We ran r2SCAN+SOC on Ta2Ag2C in R-3m and found that its DOS within ~0.2 eV of EF is 0.469 states/eV per atom. We ran r2SCAN meta-GGA on Pt4SiGe3 in Pmm2, #25 (fixed Sn4SiGe3 cell) and found that its DOS within ~0.2 eV of EF is 1.024 states/eV per atom. When Fe2Si in P-3m1, #164 ([0001] axis strained uniaxially by +1.6%) is calculated with r2SCAN meta-GGA (remark: doubtful), the DOS within ~0.2 eV of EF is 0.360 states/eV per atom, the near-EF spin polarization is 60.85 % and the largest local magnetic moment (spin contribution) is 2.770 Bohr magnetons. When ZnSe2 in Fm-3m, #225 is calculated with HSEsol, the DOS within ~0.2 eV of EF is 0.485 states/eV per atom and the Fermi velocity averaged over the Fermi surface is 10.39 10⁵ m/s. When AlInAu6 in P4/mmm, #123 is calculated with r2SCAN meta-GGA, the DOS within ~0.2 eV of EF is 0.302 states/eV per atom. When Mn6Pt2Fe in C2/m, #12 (fixed FePt2Ni6 cell) is calculated with r2SCAN meta-GGA, the DOS within ~0.2 eV of EF is 1.015 states/eV per atom, the near-EF spin polarization is 45.13 % and the largest local magnetic moment (spin contribution) is 3.309 Bohr magnetons. When Ir3Ge in Pm-3m, #221 is calculated with HISS, the DOS within ~0.2 eV of EF is 0.888 states/eV per atom, the Fermi velocity averaged over the Fermi surface is 2.561 10⁵ m/s, the modulus of rigidity (Hill average) is 104.6 GPa, the Young's modulus E in the Hill approximation is 283.6 GPa, the elastic modulus C11 is 396.4 GPa and the elastic modulus C12 is 293.5 GPa. We ran SCAN+rVV10 on CuAl2-type FeGe2 and found that its DOS within ~0.2 eV of EF is 0.365 states/eV per atom, its near-EF spin polarization is 1.20 % and its largest local magnetic moment (spin contribution) is 1.672 Bohr magnetons. In the lab, it shows an ordered moment of 1 μB (for Fe, 4.2 K, approximate). We ran DFT (PBEsol) on In2CoPd6 in C2/m, #12 and found that its DOS within ~0.2 eV of EF is 0.973 states/eV per atom, its near-EF spin polarization is -60.01 % and its largest local magnetic moment (spin contribution) is 1.858 Bohr magnetons. When Ti3MoRu3Co in P4mm (+3% biaxial strain in the (100) plane, other dimensions held) is calculated with HSE06 hybrid DFT, the DOS within ~0.2 eV of EF is 0.273 states/eV per atom, the near-EF spin polarization is 8.20 % and the largest local magnetic moment (spin contribution) is 2.038 Bohr magnetons. We ran v2-sregTM on Ca2ZrTaO6 in Fm-3m and found that its DOS within ~0.2 eV of EF is 0.206 states/eV per atom. When Au2PtLa in C2/c, #15 (at a pressure of 4.5 GPa) is calculated with HSE06 hybrid DFT, the DOS within ~0.2 eV of EF is 0.307 states/eV per atom. When SrNbS3 in Pm-3m is calculated with r2SCAN+SOC, the DOS within ~0.2 eV of EF is 0.275 states/eV per atom. We ran DFT-LDA on TlGaFe6 in P4/mmm, #123 (under biaxial strain of -0.75% in the (001) plane) and found that its DOS within ~0.2 eV of EF is 0.572 states/eV per atom, its near-EF spin polarization is -11.88 %, its largest local magnetic moment (spin contribution) is 2.353 Bohr magnetons, its magnetocrystalline anisotropy K per atom (K > 0 for an easy axis) is 0.051 meV/atom, its magneto-crystalline anisotropy energy (MAE) per volume (positive values favour an easy axis) is 0.678 MJ/m³ and its orbital moment of the most magnetic element is 0.070 Bohr magnetons. We ran SCAN on In4AuPd5 in P4/mmm, #123 and found that its DOS within ~0.2 eV of EF is 0.332 states/eV per atom. We ran MS1 on Pt5Ir in C2/m, #12 (at a pressure of 16 GPa) and found that its DOS within ~0.2 eV of EF is 1.353 states/eV per atom.